DFT results

When the reaction HfCp(NMe2)3 → Hf(C5H5)(NMe2)2* + NMe2* (HfCp(NMe2)3 = (cyclopentadienyl)tris(dimethylamido)hafnium) on bare noncrystalline HfO2 (in-plane cell area 1.19 nm²) is calculated with optB88-vdW//r2SCAN+rVV10 (remark: r2SCAN+rVV10 missed its lab check on barriers; one patch of a glass that a learned potential made), the ETS relative to the separated reactants is -2.69 eV. We ran transition-state theory on r2SCAN+rVV10 on Mo(CO)6 adsorbed on a full inhibitor layer of aniline (bound by aniline → C6H6N* + ½ H2; 4.5 per nm²) on clean (100) surface of TiN (cell footprint 1.78 nm², gas pressure set to 10 Pa) (remark: not checked against measurements; with estimated vibrations) and found that its base-10 logarithm of the equilibrium fractional coverage of the intact adsorbate at 250 °C, without reactions is -10.3. When tricarbonyl(trimethylenemethane)ruthenium adsorbed on a full inhibitor layer of p-toluidine (bound by toluidine → C7H8N* + ½ H2; 4.0 per nm²) on bare Cu(111) (1.48 nm² cell, gas at 10 Pa) is calculated with transition-state theory on optB88-vdW//r2SCAN+rVV10 (remark: not checked against measurements; with estimated vibrations), the base-10 logarithm of the equilibrium fractional coverage of the intact adsorbate at 250 °C, without reactions is -9.1. We ran rev-vdW-DF2//r2SCAN+rVV10 on the reaction C8H10N* + H2 → PhNMe2 + H* at a full inhibitor layer of N,N-dimethylaniline (bound by PhNMe2 → C8H10N* + ½ H2; 2.0 per nm²) on bare tungsten(110) (in-plane cell area 1.48 nm²) (remark: r2SCAN+rVV10 missed its lab check on layers' densities and losses; other bonds change too) and found that its energy of the adsorbed products relative to the separated reactants is -1.14 eV, its ΔEr for non-interacting reactants going to non-interacting products is 1.77 eV and its energy cost of desorbing the volatile by-product is 2.91 eV.